Computed values

Compound & System & Functional & Remark & Hf 4f7/2 XPS binding energy referred to the vacuum level of the surface before adsorption and calibrated to a single measured peak [eV] \\
\hline
hydroxylated monoclinic HfO2(001), with 7.6 bridging OH per nm² & Hf atom (in C6H17HfN2O; bonded to 2 N and O, and to 3 O of the surface) of the adsorbed product of the step O-Hf(NEtMe)3* + H2O → O-Hf(NEtMe)2(OH)* + HNEtMe (earlier: Hf(NEtMe)4 binds at O-H and loses NEtMe as HNEtMe), coverage 0.95 per nm² & r2SCAN ΔSCF on r2SCAN+rVV10 geometries & its lab check passed, but had no case like this; its calibration, in a metal, may not carry over; the product may have lower forms; less sure for a transition metal in a compound & 20.82 \\